Calculated properties

In2O3 (cubic, Ia-3) with a substitutional Ti content of 9.5×10²⁰/cm³ (3.12% of In lattice sites), periodic array of neutral dopants, site beside 6 O, at the undoped r2SCAN lattice, site symmetry 2 | r²SCAN (remark: the same calculation in HSE06 missed its lab check; another form is close in energy, and other methods may prefer it) | change from spin-orbit coupling in the optical effective mass (undoped host with as many electrons in rigid bands): 0.0 %
GaAs (F-43m) with Ge on 1.56% of the As sites (3.4×10²⁰ cm⁻³), periodic array of neutral dopants, at the undoped r2SCAN lattice | r²SCAN (remark: the same calculation in HSE06 missed its lab check) | change from spin-orbit coupling in the optical effective mass (undoped host with as many holes in rigid bands): 23 %
cubic SiC (3C, F-43m) doped with 7.6×10²⁰ cm⁻³ As (1.56% of the Si sites), periodic array of neutral dopants, at the undoped r2SCAN lattice | r²SCAN (remark: the same calculation in HSE06 missed its lab check) | change from spin-orbit coupling in the optical effective mass (undoped host with as many electrons in rigid bands): 0.0 %
beta-Ga2O3 (C2/m) containing 1.6×10²¹ cerium atoms per cubic centimeter in place of 4.17% of its gallium atoms, periodic array of neutral dopants, site beside 6 O, at the undoped r2SCAN lattice, site symmetry m | r²SCAN (remark: the same calculation in HSE06 missed its lab check; dopant states pin the Fermi level, so the carrier count is an estimate) | change from spin-orbit coupling in the optical effective mass (undoped host with as many electrons in rigid bands): 0.0 %